1. ScTlTe$_2$ in R$\bar{3}$m: r²SCAN+rVV10 K$_0$ 39 GPa
2. CrCaAs$_2$ in R$\bar{3}$m: r²SCAN K$_0$ 71 GPa
3. SnRhSc in P$\bar{6}$2m: r²SCAN K$_0$ 126 GPa
4. Bi$_3$SnRh$_4$Sr$_2$ in P$\bar{4}$m2: r²SCAN K$_0$ 89 GPa
5. Sc4TiCu5 in P4/mmm: r²SCAN K$_0$ 102 GPa
6. ErLaS$_3$ in P2$_1$/m: r²SCAN K$_0$ 80 GPa
7. NiMoP$_8$ in P$\bar{3}$1c: r²SCAN K$_0$ 146 GPa
8. RuWB$_4$ in P$\bar{6}$m2: r²SCAN K$_0$ 315 GPa
9. LaNi4Si2 in I4/mcm: r²SCAN K$_0$ 160 GPa
10. DyMg in Pm-3m: r²SCAN K$_0$ 42 GPa
11. Cu$_3$Ca$_4$Ge in Pmm2: r²SCAN K$_0$ 42 GPa
12. YO in R$\bar{3}$m: r²SCAN K$_0$ 113 GPa
13. Cu$_2$AsO$_4$ in I4$_1$/amd: r²SCAN K$_0$ 83 GPa
14. TlCs$_4$SbCl$_{12}$ in I4$_1$/amd: r²SCAN+rVV10 K$_0$ 15 GPa
15. MnNiP in Pnma: r²SCAN K$_0$ 138 GPa
16. Al$_3$MgGe$_3$ in R$\bar{3}$: r²SCAN K$_0$ 54 GPa
17. Ga$_2$Ag$_8$Mg in C2/m: r²SCAN K$_0$ 94 GPa
18. BiRh$_2$Y$_5$ in I4/mcm: r²SCAN K$_0$ 60 GPa
19. Ga$_3$Pt$_2$RhSc$_3$ in P$\bar{6}$2m: r²SCAN K$_0$ 133 GPa
20. Al$_8$Ga in I4/mmm: r²SCAN K$_0$ 89 GPa
21. IrScY in Pnma: r²SCAN K$_0$ 95 GPa
22. Rb2C2O4 in Pbam: r²SCAN K$_0$ 32 GPa
23. NiV2(PO4)3 in P-1: r²SCAN+U K$_0$ 150 GPa
24. LaAg3(CN)6·3H2O in P63/mcm: r²SCAN+rVV10 K$_0$ 38 GPa